Simulation summary

PET-OMAD-S+D3(BJ) (machine-learned potential) gives LiZnAsO4 (space group I-4) a C44 of 33.31 GPa, a νH of 0.352, a longitudinal sound velocity vl (polycrystalline) of 4.619 km/s, an isotropic aggregate VS of 2.207 km/s and a Debye temperature derived from elastic moduli of 317.8 K. MACE-MPA-0 (machine-learned potential) predicts that trigonal W2TaHf2N5 (space group P3m1) has a C44 of 92.61 GPa, a νH of 0.312, a longitudinal sound velocity vl (polycrystalline) of 5.617 km/s, an isotropic aggregate VS of 2.936 km/s and a Debye temperature derived from elastic moduli of 441.0 K. PET-OMAD-S (machine-learned potential) predicts that KCsMg2As2 (space group P4mm) has a C44 of 9.63 GPa, a νH of 0.218, a longitudinal sound velocity vl (polycrystalline) of 3.364 km/s, an isotropic aggregate VS of 2.020 km/s and a Debye temperature derived from elastic moduli of 217.4 K. In the lab, Mo2B (I4/mcm) shows a Debye temperature of 478 K (calorimetric, low-temperature specific heat). PET-MAD-S 1.6 (machine-learned potential) gives trigonal dimolybdenum boride (Mo2B) (space group P-31m) a C44 of 182.6 GPa, a highest phonon frequency at q = 0 for the cell used in the calculation of 739.0 cm⁻¹, a νH of 0.265, a longitudinal sound velocity vl (polycrystalline) of 7.149 km/s, an isotropic aggregate VS of 4.045 km/s and a Debye temperature derived from elastic moduli of 568.0 K. PET-OMat-S (machine-learned potential) predicts that tetragonal HgPb4S3Se2 (space group I4mm) has a C44 of 12.60 GPa, a νH of 0.270, a longitudinal sound velocity vl (polycrystalline) of 2.831 km/s, an isotropic aggregate VS of 1.589 km/s and a Debye temperature derived from elastic moduli of 174.8 K. EAM (force field) gives CoNiCu2 (space group I-4m2) a C44 of 102.9 GPa, a νH of 0.298, a longitudinal sound velocity vl (polycrystalline) of 5.145 km/s, an isotropic aggregate VS of 2.760 km/s and a Debye temperature derived from elastic moduli of 408.0 K. PET-OMAD-S (machine-learned potential) predicts that InGa3Al2N6 (space group P-4m2) has a C44 of 119.6 GPa, a νH of 0.284, a hardness (Vickers, empirical estimate) of 13.35 GPa, a longitudinal sound velocity vl (polycrystalline) of 7.326 km/s, an isotropic aggregate VS of 4.022 km/s and a Debye temperature derived from elastic moduli of 588.1 K. r²SCAN predicts that cubic copper germanide (Cu3Ge) (space group Pm-3m) has a C44 of 59.91 GPa, a νH of 0.343, a longitudinal sound velocity vl (polycrystalline) of 4.872 km/s, an isotropic aggregate VS of 2.384 km/s and a Debye temperature derived from elastic moduli of 344.3 K. DFT-LDA predicts that rhombohedral Al2Ga2P3Sb (space group R3m) has a C44 of 38.62 GPa, a νH of 0.260, a hardness (Vickers, empirical estimate) of 6.556 GPa, a longitudinal sound velocity vl (polycrystalline) of 5.865 km/s, an isotropic aggregate VS of 3.340 km/s and a Debye temperature derived from elastic moduli of 395.9 K. GGA-PBEsol predicts that Sc3CuAl3Ge2 (space group P-62m) has a C44 of 84.45 GPa, a νH of 0.230, a longitudinal sound velocity vl (polycrystalline) of 6.379 km/s, an isotropic aggregate VS of 3.779 km/s and a Debye temperature derived from elastic moduli of 485.8 K. HSE gives TaNiCo (space group P63/mmc) a C44 of 29.80 GPa, a νH of 0.405, a longitudinal sound velocity vl (polycrystalline) of 4.900 km/s, an isotropic aggregate VS of 1.958 km/s and a Debye temperature derived from elastic moduli of 284.0 K. EAM (force field) predicts that rhombohedral Mo2Ta3 (space group R-3m) has a C44 of 79.61 GPa, a νH of 0.321, a longitudinal sound velocity vl (polycrystalline) of 4.804 km/s, an isotropic aggregate VS of 2.468 km/s and a Debye temperature derived from elastic moduli of 319.9 K. MACE-MPA-0 (machine-learned potential) gives hexagonal VHf3N4 (space group P-6m2) a C44 of 108.7 GPa, a νH of 0.265, a longitudinal sound velocity vl (polycrystalline) of 5.864 km/s, an isotropic aggregate VS of 3.317 km/s and a Debye temperature derived from elastic moduli of 494.5 K. PET-OMAD-S (machine-learned potential) predicts that CdZn7S6Se2 (space group P3m1) has a C44 of 25.04 GPa, a νH of 0.315, a longitudinal sound velocity vl (polycrystalline) of 4.864 km/s, an isotropic aggregate VS of 2.528 km/s and a Debye temperature derived from elastic moduli of 307.1 K. SevenNet-0 (machine-learned potential) gives tetragonal IrCoLaGe2 (space group I-4m2) a C44 of 29.32 GPa, a νH of 0.380, a longitudinal sound velocity vl (polycrystalline) of 3.945 km/s, an isotropic aggregate VS of 1.738 km/s and a Debye temperature derived from elastic moduli of 221.0 K. MACE-MPA-0 (machine-learned potential) predicts that tetragonal PbTi2Zr2As (space group I4mm) has a C44 of 62.84 GPa, a νH of 0.312, a longitudinal sound velocity vl (polycrystalline) of 4.970 km/s, an isotropic aggregate VS of 2.597 km/s and a Debye temperature derived from elastic moduli of 320.3 K. PET-MAD-S 1.6+D3(BJ) (machine-learned potential) predicts that rhombohedral Zn2HgCdSe4 (space group R3m) has a C44 of 16.77 GPa, a νH of 0.341, a longitudinal sound velocity vl (polycrystalline) of 3.619 km/s, an isotropic aggregate VS of 1.778 km/s and a Debye temperature derived from elastic moduli of 202.0 K. GGA-PBEsol predicts that trigonal B2NP (space group P3m1) has a C44 of 166.8 GPa, a νH of 0.165, a hardness (Vickers, empirical estimate) of 28.81 GPa, a longitudinal sound velocity vl (polycrystalline) of 12.23 km/s, an isotropic aggregate VS of 7.745 km/s and a Debye temperature derived from elastic moduli of 1234 K. PET-OMAD-S (machine-learned potential) gives hexagonal Nb4GeC2Sb (space group P-6m2) a C44 of 116.0 GPa, a νH of 0.292, a longitudinal sound velocity vl (polycrystalline) of 5.911 km/s, an isotropic aggregate VS of 3.205 km/s and a Debye temperature derived from elastic moduli of 433.5 K. SevenNet-l3i5 (machine-learned potential) predicts that rhombohedral MgCa4Se5 (space group R-3m) has a C44 of 30.13 GPa, a νH of 0.276, a longitudinal sound velocity vl (polycrystalline) of 4.770 km/s, an isotropic aggregate VS of 2.651 km/s and a Debye temperature derived from elastic moduli of 299.1 K. HSE predicts that tetragonal ordered PdIn0.5Ga0.5 (space group P4/mmm) has a C44 of 51.48 GPa, a νH of 0.367, a longitudinal sound velocity vl (polycrystalline) of 4.277 km/s, an isotropic aggregate VS of 1.958 km/s and a Debye temperature derived from elastic moduli of 260.6 K. HISS+SOC gives cubic ordered Mg0.25Zn0.75Se (space group P-43m) a C44 of 36.92 GPa, a νH of 0.312, a longitudinal sound velocity vl (polycrystalline) of 4.574 km/s, an isotropic aggregate VS of 2.390 km/s and a Debye temperature derived from elastic moduli of 277.7 K. PET-OMat-S (machine-learned potential) gives tetragonal Zn2AgTa (space group P4mm) a C44 of 76.01 GPa, a νH of 0.328, a longitudinal sound velocity vl (polycrystalline) of 3.971 km/s, an isotropic aggregate VS of 2.009 km/s and a Debye temperature derived from elastic moduli of 265.5 K. SevenNet-l3i5+D3(BJ) (machine-learned potential) gives tetragonal Sr2HFCl2 (space group P-4m2) a C44 of 22.42 GPa, a νH of 0.288, a longitudinal sound velocity vl (polycrystalline) of 4.477 km/s, an isotropic aggregate VS of 2.441 km/s and a Debye temperature derived from elastic moduli of 300.2 K.